Computed values

[DFT (r2SCAN)] amorphous InGaZnO4 generated with a cooling rate of 3 K/ps, In atom (neighbours O at 2.12, 2.13, 2.16, 2.18 and 2.23 Å; nearest metal Zn at 2.90 Å; 4.95 Å from the defect) at an O vacancy (charge +1; the missing O was bonded to 1 In, 1 Ga and 1 Zn; nearest metals Ga at 1.9 Å, In at 2.1 Å, Zn at 2.2 Å, Ga at 3.6 Å and Ga at 3.7 Å) (remark: not checked against measurements; a learned potential made the glass; this method's Ga and In couplings were 30 to 70% too small in two measured radicals; the isotropic part lacks core polarization; this form is never the stable one in HSE06): Fermi contact term for ¹¹⁵In = 122 MHz, principal hyperfine parameter Aii of ¹¹⁵In (smallest in magnitude) = 119 MHz, A_mid(¹¹⁵In) (hyperfine principal value of intermediate magnitude) = 120 MHz, strongest principal hyperfine coupling to the indium-115 nucleus = 127 MHz